{"compound": "Ti15S28", "space_group": "P321, No. 150", "method": "r2SCAN+rVV10", "formation enthalpy [eV/atom]": -1.53}
{"compound": "Au3Cs2Sb3", "space_group": "C2, No. 5", "method": "r2SCAN+rVV10", "formation enthalpy [eV/atom]": -0.29}
{"compound": "ZrBa2Se2S2", "space_group": "Pnma, No. 62", "method": "r2SCAN", "formation enthalpy [eV/atom]": -2.06}
{"compound": "Au2Ir2HfSc2", "space_group": "I4/mmm, No. 139", "method": "r2SCAN", "formation enthalpy [eV/atom]": -0.93}
{"compound": "Ti8P9", "space_group": "C2/m, No. 12", "method": "r2SCAN", "formation enthalpy [eV/atom]": -1.16}
{"compound": "MgSn2S3", "space_group": "Pnma", "method": "HSE06", "formation enthalpy [eV/atom]": -0.71}
{"compound": "Sn7Co16Fe8Si", "space_group": "Fm-3m, No. 225", "method": "r2SCAN", "formation enthalpy [eV/atom]": -0.09}
{"compound": "Hf2Sb", "space_group": "I4/mmm, No. 139", "method": "r2SCAN", "formation enthalpy [eV/atom]": -0.50}
{"compound": "Au4Cu5Si", "space_group": "Cmmm, No. 65", "method": "r2SCAN", "formation enthalpy [eV/atom]": -0.03}
{"compound": "VMg3Cu8GdSi3Te4Se12", "space_group": "Pm, No. 6", "method": "r2SCAN", "formation enthalpy [eV/atom]": -0.62}
{"compound": "Sc3Cs3Te2Se4", "space_group": "P-3m1, No. 164", "method": "r2SCAN+rVV10", "formation enthalpy [eV/atom]": -1.72}
{"compound": "kesterite SnCdAg2S4", "method": "r2SCAN+rVV10", "formation enthalpy [eV/atom]": -0.44, "experiment": "SnCdAg2S4 (phase not stated): formation enthalpy = -383.3 kJ/mol (298 K)"}